{"compound": "Ag₆AuBi", "space_group": "#123", "method": "r²SCAN", "absorption of a small sphere in water (400 to 700 nm) [μm²/μm³]": 22, "absorption of a small sphere in water (700 to 1350 nm) [μm²/μm³]": 2.7}
{"compound": "MgTaRh2", "space_group": "P4/mmm", "method": "r²SCAN", "formation energy [eV/atom]": -0.6}
{"compound": "Cs3In5Ga4", "space_group": "I-4m2", "method": "r²SCAN", "mean Bader charge (Cs) [e]": 0.69, "mean Bader charge (In) [e]": -0.13, "mean Bader charge (Ga) [e]": -0.35}
{"compound": "BaMg₁₀Ag₂", "space_group": "#69", "method": "r²SCAN", "colour CIELAB (L*)": 91, "colour CIELAB (a*)": 0.00, "colour CIELAB (b*)": 1, "colour CIELAB (C*)": 1}
{"compound": "CrV₅O₁₂", "space_group": "#5", "method": "r²SCAN+U", "Curie temperature [K]": 126, "mean field temperature [K]": 269, "Curie Weiss temperature [K]": 167, "magnon bandwidth [meV]": 195, "spin wave stiffness [meV Å²]": 105, "exchange stiffness [pJ/m]": 1.3}
{"compound": "In3Ga8Sn", "space_group": "P3m1", "method": "r²SCAN", "nearest neighbours (Ga–Ga) [Å]": 2.76, "nearest neighbours (In–Ga) [Å]": 3.18, "nearest neighbours (In–Sn) [Å]": 3.21, "nearest neighbours (In–In) [Å]": 3.24}
{"compound": "IrPd3Ge2", "space_group": "Ibam", "method": "r²SCAN", "interband ε2 (0.5 eV)": 19, "interband ε2 (0.75 eV)": 17, "interband ε2 (1 eV)": 13, "interband ε2 (1.25 eV)": 13, "interband ε2 (1.5 eV)": 15, "interband ε2 (2 eV)": 28}
{"compound": "KLiLa₂Br₈", "space_group": "#10", "method": "HSE", "calculated least direct gap [eV]": 4.65, "calculated band gap with spin-orbit coupling [eV]": 4.52, "calculated least direct gap with spin-orbit coupling [eV]": 4.52}
{"compound": "Sc₃CSe", "space_group": "#11", "method": "r²SCAN", "formation energy [eV/atom]": -1.0}
{"compound": "NpAm₂O₆", "space_group": "#164", "method": "r²SCAN+U", "volume [Å³/atom]": 13}
{"compound": "Ca₃Ag₃In₈", "space_group": "#71", "method": "r²SCAN", "states at the Fermi level per eV per atom of its element (Ca 3d)": 0.24, "states at the Fermi level per eV per atom of its element (Ag 4d)": 0.036, "states at the Fermi level per eV per atom of its element (In 5s)": 0.036, "states at the Fermi level per eV per atom of its element (In 5p)": 0.24}
{"compound": "Fe₂Pd₈Cu", "space_group": "#12", "method": "r²SCAN", "plasma frequency [eV]": 4.25, "rms Fermi velocity [×10⁵ m/s]": 3.99, "resistivity times mean free path [×10⁻¹⁶ Ω m²]": 15.6, "lowest plasma frequency [eV]": 3.91, "highest plasma frequency [eV]": 4.77, "resistivity times mean free path along best axis [×10⁻¹⁶ Ω m²]": 13.8}
{"compound": "Ti2WPt", "space_group": "P4/mmm", "method": "r²SCAN", "states at Fermi level with spin-orbit coupling [per eV per atom]": 0.68, "cohesive energy with spin-orbit coupling [eV/atom]": 6.07}
{"compound": "Hf₁₀Ge₇", "space_group": "#162", "method": "r²SCAN", "states at the Fermi level [per eV per atom]": 0.43}
{"compound": "Ba₄Pd₃", "space_group": "#220", "method": "r²SCAN", "field gradient Vzz (Ba) [×10²¹ V/m²]": -3.45, "field gradient's asymmetry (Ba)": 0.00, "quadrupole coupling size (Ba) [MHz]": 19.7, "highest NQR line (Ba) [MHz]": 9.83, "field gradient Vzz (Pd) [×10²¹ V/m²]": -4.77, "field gradient's asymmetry (Pd)": 0.00}
{"compound": "Cr₃Sb(PO₄)₄", "space_group": "#6", "method": "r²SCAN+U", "nearest neighbours (P–O) [Å]": 1.49, "nearest neighbours (Cr–O) [Å]": 1.92, "nearest neighbours (Sb–O) [Å]": 2.10}
{"compound": "lithium vanadium disulfide", "space_group": "#164", "method": "HSE", "calculated least direct gap [eV]": 1.51}
{"compound": "Sr₂Pd₂Si", "space_group": "#15", "method": "r²SCAN", "states at the Fermi level per eV per atom of its element (Sr 4d)": 0.45, "states at the Fermi level per eV per atom of its element (Pd 4d)": 0.24, "states at the Fermi level per eV per atom of its element (Si 3p)": 0.82}
{"compound": "Sr₃Cu₃(PO₄)₄", "space_group": "#15", "method": "HSE", "calculated band gap [eV]": 3.6}
{"compound": "LaAg3F12", "space_group": "R-3c", "method": "r²SCAN", "mean Bader basin volume (Ag) [Å³]": 14.6, "mean Bader basin volume (La) [Å³]": 17.5, "mean Bader basin volume (F) [Å³]": 12.9}
{"compound": "CaPd₂InGa", "space_group": "#129", "method": "r²SCAN", "quadrupole coupling size (In) [MHz]": 71.1, "highest NQR line (In) [MHz]": 11.9, "field gradient Vzz (Ga) [×10²¹ V/m²]": -3.46, "field gradient's asymmetry (Ga)": 0.00, "quadrupole coupling size (Ga) [MHz]": 14.3, "highest NQR line (Ga) [MHz]": 7.15}
{"compound": "Li₅InO₄", "space_group": "#10", "method": "r²SCAN shifted to the HSE06 gap", "refractive index at long wavelengths": 1.76, "electronic permittivity": 3.09, "refractive index at 589 nm": 1.78, "birefringence at long wavelengths": 0.022, "birefringence at 589 nm": 0.024, "Abbe number": 42}
{"compound": "Hf₂Fe₂Ir₂GaAl", "space_group": "#115", "method": "r²SCAN", "shear modulus [GPa]": 121, "Young's modulus [GPa]": 305, "Poisson ratio": 0.26, "density [g/cm³]": 13.6, "hydrostatic bulk modulus [GPa]": 216, "universal anisotropy index": 0.03}
{"compound": "Mg3Rh2Ga4", "space_group": "C2/m", "method": "r²SCAN", "elastic constant (C11) [GPa]": 157, "elastic constant (C12) [GPa]": 44.7, "elastic constant (C13) [GPa]": 64.4, "elastic constant (C22) [GPa]": 206, "elastic constant (C23) [GPa]": 97.3, "elastic constant (C33) [GPa]": 141}